an O vacancy in amorphous In-Ga-Zn oxide (In:Ga:Zn = 3:2:1), 174-atom sample no. 8 by DD-PBE0 + transition-state theory with r²SCAN prefactors (remark: a learned potential made the glass; not checked against measurements) => effective activation energy of defect diffusion, charge state +2, 100 to 400 °C 1.41 eV, log₁₀(D₀ / cm² s⁻¹) for charge state +2, 100–400 °C -1.8
isolated neutral Li–Xe atom pair, spin treatment: unrestricted, state: lowest found by scalar-relativistic r²SCAN => number of spin-up minus spin-down electrons with the atoms 0.35 Å apart 1, number of spin-up minus spin-down electrons with the atoms 0.4 Å apart 1, number of spin-up minus spin-down electrons with the atoms 0.45 Å apart 1, number of spin-up minus spin-down electrons with the atoms 0.5 Å apart 1, number of spin-up minus spin-down electrons with the atoms 0.6 Å apart 1, number of spin-up minus spin-down electrons with the atoms 0.7 Å apart 1
wurtzite AlN (space group P6_3mc, hexagonal), Al on the N site, charge 0, spin 1, about C3v symmetry, nucleus: Al with 3 N at 1.90 Å and 1 Al at 2.29 Å, 2.29 Å from the atom with the most spin by DD-PBE0 on HSE06 geometries => ²⁷Al nuclear quadrupole coupling constant (NQCC) -0.13 MHz, Voronoi spin population of the atom -0.008 electrons
gas-phase reaction SeH(NiPr2) → Se + HNiPr2 by PBE0-D3(BJ) (remark: not checked against measurements) => ΔH_298K for the reaction 120.5 kJ mol⁻¹, molar reaction entropy Δ_rS_m at 298 K and 1 bar 136 J/(mol K)
reaction WO2I2* → WO2I* + I* on tetragonal WSi2(112) by non-spin-polarized r²SCAN+rVV10//rev-vdW-DF2 in VASP (remark: the same calculation in rev-vdW-DF2 missed its lab check; these minima needn't be the lowest) => forward energy barrier measured from the nearest reactant-side minimum along the reaction path 0.041 eV, reverse barrier from the local minimum just after the transition state 0.662 eV
decomposition of surface-bound MoCl5 to surface-bound MoCl4 and Cl on Mo(110) with 3.6 coadsorbed CH3 per nm², in-plane cell area 1.12 nm² by RPBE//rev-vdW-DF2 (remark: the saddle has no imaginary mode on a rigid slab; the layer rearranges into a higher form than its reference, and a lower one may exist; the clean surface's value is doubtful) => transition-state energy relative to that on the clean surface, both referenced to the gas phase 0.53 eV
Li/Si co-substituted wurtzite AlN with cation-site fractions of 8.33% Li and 16.7% Si, fully relaxed Al36Si8Li4N48 supercell, one special quasi-random structure by HSE06 (remark: the same calculation in r2SCAN+rVV10 missed its lab check) => ordinary component of the high-frequency dielectric tensor, E ⊥ c 4.15, ε∞ parallel to c 4.30
a-Al2O3 slab with 7.2 surface OH per nm², reaction [CH3S]* + Mo(CO)6 → [CH3S]Mo(CO)5* + CO at a full inhibitor layer of methanethiol (bound by MeSH + OH* → CH3S* + H2O; 4.5 per nm²), 10 Pa gas pressure, 1.11 nm² cell by transition-state theory on optB88-vdW//r²SCAN+rVV10 (remark: not checked against measurements; one patch of a glass that a learned potential made; the slab has a lower form; with estimated vibrations) => Arrhenius activation energy referenced to the adsorbed state at 250 °C 1.22 eV, log10 of the forward rate constant from the adsorbed state (s⁻¹) at 250 °C 1.1, log10(k_rev/s⁻¹) at 250 °C 10.1, log10 of the reactive sticking probability at 250 °C -8.5
uncovered (111) face of CoSi2 with a terminal silicon–cobalt–silicon trilayer, Si atom (in C3H9Si; bonded to 3 C, and to Co of the surface) of reacted SiHMe3 (split into C3H9Si (on Co) and H (on Co and Si)), areal coverage of 0.91 per square nanometer by r²SCAN on r²SCAN+rVV10 geometries (remark: other products may be lower) => Q_Bader of Si (ground state) 2.16 e, Bader charge of Si with the core hole (hole charge included) 1.20 e, core-hole-induced increase in the adsorbate's Bader electron count (overestimates CT) 0.84
intermediate of the gas-phase oxidative addition Ru(dmbd)(CO)2 + HCl → RuH(dmbd)Cl(CO)2, singlet, with both the old and the new bonds; dmbd: 2,3-dimethylbutadiene by PBE0-D3(BJ)//ωB97X-D3(BJ) (remark: not checked against measurements) => enthalpy relative to the separated reactants at 298 K -35.8 kJ mol⁻¹
amorphous indium gallium zinc oxide with an atomic ratio of In:Ga:Zn = 3:1:2, 12 O atoms (those within 4 Å of the defect) at interstitial H (charge -1; as H on metal; nearest metals Zn at 1.6 Å, Zn at 1.7 Å, Ga at 3.1 Å, In at 3.3 Å and In at 3.3 Å) by r2SCAN (remark: not checked against measurements; a learned potential made the glass; usually not the lowest form at this charge; without the cell's charged background, about 0.2 eV higher per unit of positive charge) => site-averaged initial-state O 1s CLBE shift relative to the same sites without the defect -0.12 eV
ferroelectric LiTaO3 (space group R3c, rhombohedral), W interstitial defect by HSE06 (remark: the guest may have taken a host atom's site) => nearest-neighbour W–O distance, charge state +6 1.83 angstrom, nearest-neighbour W–O distance, charge state +5 1.84 angstrom, nearest-neighbour W–O distance, charge state +4 1.96 angstrom, nearest-neighbour W–O distance, charge state +3 2.08 angstrom, nearest-neighbour W–O distance, charge state +2 2.11 angstrom
4H-SiC (space group P63mc), Cl on C's site next to a vacancy of Si, 4H polytype, charge +1, spin 1, on the hexagonal site of Si and the quasi-cubic site of C, about Cs symmetry, nucleus: Si with 4 C at 1.83 to 1.91 Å, 1.83 Å from the atom with the most spin, mean of 4 alike by r²SCAN on HSE06 geometries => Voronoi spin population of the atom 0.007 electrons
otherwise clean Si(001)-2×1, reaction SiH3* → SiH2* + H* (decomposition of an adsorbed fragment; the group's H moves to a surface Si atom that is bonded to its site, and its Si atom bonds to a surface Si atom that is bonded to its site) at neighbouring atoms of two dimers in one row (Si-SiH3 and Si-H), 2.36 nm² cell by HSE06-D3(BJ)//r²SCAN+rVV10 (remark: not checked against measurements; a state with two lone dangling bonds may have a lower, spin-polarized form) => ΔrE -0.20 eV
amorphous indium gallium zinc oxide with an atomic ratio of In:Ga:Zn = 2:2:1, In atom (bonded to 5 O at 2.09 to 2.22 Å), sample 1, generated by quenching, no defect introduced by r²SCAN with semicore states (remark: such values missed their lab check, which had only other elements; a learned potential made the glass) => ¹¹⁵In quadrupolar coupling constant C_Q -182 MHz
dissociative (e,2e) reaction of gas-phase Si(SiCl3)Cl leading to atomic Cl and rearranged Si(SiCl3)⁺ by CCSD(T)//ωB97X-D3(BJ) (remark: not checked against measurements) => Eth (thermochemical, 0 K) 11.61 eV
the gas-phase dissociative electron attachment e⁻ + SnCl3(OtBu) → SnCl2(OtBu)⁻ + Cl by r²SCAN-D4//ωB97X-D3(BJ) (remark: not checked against measurements) => Eth (thermochemical, 0 K) -0.09 eV
α-cristobalite SiO2(101) slab bearing 4.9 single silanols (≡Si-OH) per square nanometer of surface, band of the antisymmetric C-H stretch of CH3 bonded to C (2 modes per cell) at the reacting site after the step O-H* + Si(nPr)Cl3 → O-Si(nPr)Cl2* + HCl, in-plane cell area of 1.6 nm² by PBEsol (remark: the product may have lower forms) => mean internuclear distance r of the bonds taking part in the stretch 1.103 angstrom
amorphous In-Zn-O with In:Zn = 1:3, O atom (bonded to 4 Zn at 1.93 to 2.18 Å), sample 2, generated by quenching, no defect introduced by r²SCAN with semicore states (remark: such values missed their lab check; a learned potential made the glass) => C_Q(¹⁷O) -1.75 MHz
star-C4 adsorbed on Si-terminated NbSi2(10-12), star-C4: three bare carbon atoms around a fourth by rev-vdW-DF2 (remark: this method missed its lab check) => E_form using CH4 gas and H2 gas as references 5.86 eV
elementary step *SiCl2N(C(CH3)(NCH(CH3)2))(CH(CH3)2) → *SiClN(C(CH3)(NCH(CH3)2))(CH(CH3)2) + *Cl on the Co/Si termination of CoSi(100) by r²SCAN+rVV10//rev-vdW-DF2 (remark: not checked against measurements; the slab's lower magnetic state isn't used) => ΔrE for separately adsorbed species 0.03 eV
bare Cu(111) substrate, ordered monolayer of the thiol C12H10S (R-SH → RS* + ½ H2, R = biphenyl-4-yl), packing density 3.64 molecules/nm², 1 per supercell by rev-vdW-DF2 (remark: this kind of calculation missed its lab check; without the metal adatoms that real thiolates bind; such changes were mostly too negative) => work function difference (coated minus uncoated) -1.06 eV
fluorinated (-111)-oriented slab of monoclinic HfO2 with 18.3 × 10¹⁴ fluorine atoms per cm², ligand transfer F* + AlCl(CH3)2 → CH3* + AlFCl(CH3), which hands CH3 to a top Hf atom (originally bonded to 5 F and 3 O; already with 1 CH3 in place of as many F), surface area of 1.31 nm² per cell by transition-state theory on ωB97M-V//r²SCAN+rVV10 (remark: r2SCAN+rVV10 missed its lab check on barriers; a higher saddle may lie on the way; a lower path may exist; a surface atom is also pulled from its site; the barrier may be largely the molecule's release from another site; the products lie above the transition state; the starting surface has a lower form; the surface is metastable, as it has a lower form) => log10 r (r in s⁻¹ per free site) from the gas phase at 1 Torr, 350 °C -1.3, log10 of the surface reaction rate constant in s⁻¹ at 150 °C, from the adsorbed state -5.4, log10 of the surface reaction rate constant in s⁻¹ at 250 °C, from the adsorbed state -2.0, log10 of the surface reaction rate constant in s⁻¹ at 350 °C, from the adsorbed state 0.3
an O vacancy near the interface of Hf0.5Zr0.5O2/SiO2 on Si(001), 1.7 Å into the amorphous SiO2 from interface 3, the second interface of SiO2 with Hf0.5Zr0.5O2, at a site bonded to 2 Si by HSE06 (remark: one site in one model; not converged with the cell's size; this method missed its lab check) => thermodynamic transition level ε(+2/0) relative to the Si valence band maximum 0.07 eV, Ec − E(+2/0), Si 1.06 eV, ε(+2/0) − E_VBM, a-Hf0.5Zr0.5O2 3.36 eV, trap level (+2/0) below EC of a-Hf0.5Zr0.5O2 1.95 eV, ε(+2/0) − E_VBM, a-SiO2 3.91 eV, trap level (+2/0) below EC of a-SiO2 3.57 eV
Ru(0001) with adsorbed NHNH by RPBE//rev-vdW-DF2 (remark: the same calculation in rev-vdW-DF2 missed its lab check) => adsorption energy ΔE_ads (exothermic negative) -1.64 eV, E_form using NH3 gas and H2 gas as references 1.61 eV
added K atom in a-SrTiO3, q = +1, midgap Fermi level, mean over the most stable site in each supercell by r²SCAN+rVV10 on r²SCAN geometries (remark: not checked against measurements; a learned potential made the glass) => formation energy with μ_K = E(bulk K) -2.03 eV, solution energy relative to a free potassium atom -2.95 eV
dissociative electron attachment to gas-phase CoS2 yielding CoS⁻ + S by PBE0-D3(BJ)//ωB97X-D3(BJ) (remark: not checked against measurements; a ground state's spin is unsure) => Eth (thermochemical, 0 K) 1.04 eV
ThCr2Si2-type YIr2Si2, geometry optimized at the r²SCAN level by PBEsol => average carrier speed at the Fermi level 6.42 ×10⁵ m/s
β-Si3N4(0001) with 6.0 NH2 and 6.0 NH per nm², band of the antisymmetric N-H stretch of hydrogen-bonded NH2 bonded to Hf and Si (one mode per cell) at the reacting site after the step N-H* + Hf(OMe)4 → N-Hf(OMe)3* + MeOH, 1.5 nm² cell by PBEsol (remark: not checked against measurements; the product may have lower forms) => integrated IR absorption intensity per cell, polarised along the surface normal 41 km/mol
amorphous InGaZnO4 of low density (4.75 g/cm³), O atom (bonded to 2 Ga and 1 Zn; 2.84 Å from the defect) at an O vacancy holding two H (charge +2; as one H on metal and a hydroxyl; the missing O was bonded to 2 In, 1 Ga and 1 Zn; nearest metals Ga at 1.9 Å, In at 2.2 Å, In at 2.6 Å, Zn at 2.6 Å and Zn at 3.5 Å) by r2SCAN (remark: not checked against measurements; a learned potential made the glass; without the cell's charged background, about 0.2 eV higher per unit of positive charge; with the core hole its sign may differ) => O 1s binding energy shift in the initial-state approximation, relative to the O mean in the pristine film 0.60 eV, initial-state O 1s core-level binding energy shift relative to the same atom in the defect-free structure 0.09 eV
gas-phase dissociative ionization e⁻ + FeCpEt(CO) → FeCpEt⁺ + CO + 2 e⁻ by PBE0-D3(BJ)//ωB97X-D3(BJ) (remark: not checked against measurements; a ground state's spin is unsure; a structure keeps a stray imaginary mode) => Eth (thermochemical, 0 K) 7.91 eV
HF/hydroxylated In2O3(111) (bixbyite, 3.4 HF per nm² adsorbed on a surface with 3.4 bridging OH per nm²), reaction HF(g) → HF(surface, split or whole), surface area of 1.78 nm² per cell by r²SCAN+rVV10 (remark: not checked against measurements; a rebuilt layer, which a real surface needn't reach) => integral reaction energy at this coverage, averaged from zero coverage -1.54 eV, average reaction energy from 2.3 per nm² to this coverage -1.44 eV